| crystal | space group | system | functional | remark | specific surface energy [J m⁻²] |
|---|---|---|---|---|---|
| BaReN3(110) | C2/c | - | r2SCAN | - | 0.46 |
| CuMg2InS4 | Pmn21 | (110) surface | r2SCAN | - | 0.50 |
| Mg8Se7S(211) | F-43m | - | r2SCAN | - | 0.77 |
| monoclinic WO3(10-2) | P21/c | - | r²SCAN+rVV10 | - | 0.87 |
| Nb3Ni3Ga2 | Cmcm | (130) surface, no spin | r2SCAN | - | 2.06 |
| chalcopyrite CuInS2(111) | I-42d | - | r2SCAN | may be polar | 0.63 |
| FeNi4Zn3 | P4/mmm | (001) surface | r2SCAN | - | 1.85 |
| Ba3Nb4O12 | P4/mmm | (001) surface | r2SCAN | - | 1.04 |
| Sr2CaWO6 | P21/c | (010) surface | r2SCAN | perhaps lowered by a distortion | 1.12 |
| BaSr3Sb2O(107) | I4mm | - | r²SCAN+rVV10 | may be polar | 0.83 |
| TiWTc2(221) | Fm-3m | - | r2SCAN | - | 3.39 |
| sulvanite-type Cu3TaSe4(210) | P-43m | - | r2SCAN | - | 0.63 |
| Sc3PdAl3Ge2(11-20) | P-62m | - | r²SCAN+rVV10 | - | 1.52 |
| CaCu9Si2(101) | I41/amd | - | r2SCAN | - | 1.45 |
| spinel CdSc2Se4(100) | - | - | r²SCAN+rVV10 | may be polar | 0.77 |
| HfOS(110) | P213 | - | r2SCAN | - | 1.01 |